ordered CoGe0.5Si0.5 (001) (P2_1, #4), 13.6 Å film; PBE; mean nearest-neighbor separation 2.312 Å; separation of the film's two opposite outermost atomic planes 12.95 Å; smallest interatomic separation 2.220 Å